{"formula": "Cd2AgXe2I5", "sg": "No. 8", "xc": "r²SCAN+D4", "formation energy from the elements [eV atom⁻¹]": -0.48}
{"formula": "SnRhS", "sg": "No. 14", "xc": "HSE06", "calculated energy band gap [eV]": 0.56}